Calculated properties

* non-crystalline Ga<sub>2</sub>O<sub>3</sub>, O atom (bonded to 4 Ga; 3.31 Å from the defect) at an O vacancy holding one H (charge +1; as H on metal; the missing O was bonded to 3 Ga; nearest metals Ga at 1.8 Å, Ga at 1.9 Å, Ga at 2.4 Å, Ga at 3.3 Å and Ga at 3.6 Å): r2SCAN (remark: such values missed their lab check; a learned potential made the glass; the sign means little, as η is near 1) ¹⁷O quadrupole coupling constant (C_Q) 2.66 MHz, η (EFG) 0.97
* free pair of neutral chlorine and antimony atoms, zero of energy at infinitely separated atoms, lowest electronic state obtained: scalar-relativistic Hartree-Fock (remark: not checked against measurements) interaction potential at an internuclear distance of 0.6 Å 941.3 eV, interaction potential at an internuclear distance of 0.7 Å 561.4 eV, interaction potential at an internuclear distance of 0.8 Å 345.4 eV, interaction potential at an internuclear distance of 0.9 Å 222.9 eV, interaction potential at an internuclear distance of 1 Å 149.4 eV, interaction potential at an internuclear distance of 1.1 Å 102.2 eV